First-principles data

Q: What does r2SCAN give for CsNaTiF₆ (No. 57)?
A: The ε(0) is 7.9.

Q: What does HSE06 give for SrMnIrO₆ (No. 149)?
A: The ε_inf is 5.89, the refr. index is 2.43, the n_max − n_min is 0.766, the sub-gap reflectivity R is 0.173 and the electronic polarizability α_e is 17.7 Å³ per formula unit.

Q: What does r2SCAN give for CaPtTeO₆ (No. 149) (remark: signs depend on the cell's orientation)?
A: The d22 (SHG) is 2.07 pm/V.

Task: estimate the HSE06 with spin–orbit coupling result for conduction electrons in MgTa₂N₄ (No. 63).
Answer: thermopower S with 1e+18 carriers/cm³ at 900 K -618 μV/K, thermopower S with 1e+19 carriers/cm³ at 900 K -421 μV/K, thermopower S with 1e+20 carriers/cm³ at 900 K -230 μV/K and thermopower S with 1e+21 carriers/cm³ at 900 K -82 μV/K

Task: estimate the r2SCAN result for InAlTeO₆ (No. 163).
Answer: root mean square atomic displacement (In, ∥ c, 298 K) 0.058 Å, u_rms of In perpendicular to c at 298 K 0.062 Å, root mean square atomic displacement (Al, ∥ c, 298 K) 0.070 Å, u_rms of Al perpendicular to c at 298 K 0.057 Å, root mean square atomic displacement (Te, ∥ c, 298 K) 0.055 Å and u_rms of Te perpendicular to c at 298 K 0.048 Å

Q: What does r2SCAN give for Ba₂CaCu₂ZnO₆ (No. 123) (at 300 K)?
A: The frequency below which phonons contribute 50% of κ_L in 100 nm grains is 100 cm⁻¹ and the frequency below which phonons contribute 90% of κ_L in 100 nm grains is 322 cm⁻¹.

Q: What does r2SCAN+rVV10 give for BaAl₂Se₄ (No. 66) (at 600 K)?
A: The third- to second-order force ratio F_3/F_2 in percent at classical thermal displacements is 25, the percent 4-phonon contribution to τ⁻¹ of heat-carrying phonons is 12 and the percentage contribution of tunneling to thermal conductivity is 11.

Task: estimate the HSE06 with spin–orbit coupling result for electrons in Mg2(PO4)Cl (Pna21).
Answer: thermopower S with 1e+18 carriers/cm³ at 900 K -527 μV/K, thermopower S with 1e+19 carriers/cm³ at 900 K -331 μV/K and thermopower S with 1e+20 carriers/cm³ at 900 K -150 μV/K